DFT results

GeSi7C8 (R3m), +1.6% biaxial strain in the (0001) plane, other dimensions held / r²SCAN / electron band mass: 0.44 m_e
theta-Al2O3 (C2/m), +1% biaxial strain in the (001) plane / GGA-PBE / electron band mass: 0.36 m_e
rhombohedral Ga₅PAs₄ (#160), +1.5% biaxial strain in the (0001) plane, other dimensions held / TPSS / electron band mass: 0.04 m_e
antifluorite lithium telluride / PBE+D3 / electron band mass: 0.35 m_e
tetragonal In₂CuLiTe₄ (#82), +2% biaxial strain in the (001) plane / GGA-PBEsol / electron band mass: 0.08 m_e
orthorhombic titanium dioxide (TiO₂) (#62) / GGA-PBEsol (remark: doubtful) / electron band mass: 2.11 m_e; vs experiment: TiO2 (anatase, I41/amd): electron mass 1 m_e (approximate)
orthorhombic Ta₃SbO₁₀ (#38) / r²SCAN / electron band mass: 1.11 m_e
trigonal Sc₂Zn₂S₅ (#164) / r²SCAN / electron band mass: 0.42 m_e
cubic Ir₂MgO₄ (#227) / GGA-PBEsol / electron band mass: 0.52 m_e
tetragonal SnZr₂SiO₈ (#119), +2% biaxial strain in the (001) plane / GGA-PBE / electron band mass: 0.72 m_e
Mg2TiSiO6 (R3) / r²SCAN / electron band mass: 2.36 m_e
trigonal Sc₂LuLaO₆ (#164), +1% biaxial strain in the (0001) plane, other dimensions held / r²SCAN / electron band mass: 0.96 m_e
monoclinic TiZrHf₂O₈ (#3) / GGA-PBE / electron band mass: 0.96 m_e
orthorhombic Zr₂PbBaO₆ (#25), +3% biaxial strain in the (100) plane / r²SCAN (remark: doubtful) / electron band mass: 0.74 m_e
Ag3AsSe3 (R3c) / mBJ / electron band mass: 0.53 m_e
RbSbF6 (R-3) / AM05 / electron band mass: 1.04 m_e
half-Heusler BiFeNb / r²SCAN / electron band mass: 0.36 m_e
BaSrHfSnO6 (F-43m) / r²SCAN / electron band mass: 0.36 m_e
tetragonal CuPb₂TeO₆ (#87) / GGA-PBEsol (remark: doubtful: the gap is so narrow that the bands may be inverted) / electron band mass: 2.27 m_e
rhombohedral AlGaIn₂S₆ (#146) / GGA-PBEsol / electron band mass: 0.09 m_e
orthorhombic Al₄GaN₅ (#44) / LDA (remark: doubtful) / electron band mass: 0.37 m_e
rhombohedral AlGaSc₂N₄ (#160) / mBJ / electron band mass: 0.54 m_e
tetragonal Sn₂PbBaO₆ (#123), -3% uniaxial strain along [110] / r²SCAN / electron band mass: 0.24 m_e
rhombohedral BiSb₃S₆ (#160) / r2SCAN+rVV10 / electron band mass: 0.21 m_e
rhombohedral InAlO₃ (#167), on the lattice of ScInO3 / GGA-PBE / electron band mass: 0.16 m_e
orthorhombic AgSbF₂Br₂ (#31) / PBE+D3(BJ) / electron band mass: 0.36 m_e
GeWO5 (I4mm) / GGA-PBE / electron band mass: 1.14 m_e
cubic perovskite BiAlO₃, at 2.5 GPa / PBEsol+D3 / electron band mass: 0.19 m_e
hexagonal ScYH₆O₆ (#174) / GGA-PBE / electron band mass: 0.61 m_e
HgIn2Se4 (I-4) / GGA-PBEsol / electron band mass: 0.07 m_e
orthorhombic Hf₂MgO₅ (#63) / GGA-PBEsol / electron band mass: 0.47 m_e
rhombohedral Li₂SbNbO₆ (#148), +1% uniaxial strain along [11-20] / GGA-PBEsol (remark: doubtful) / electron band mass: 0.72 m_e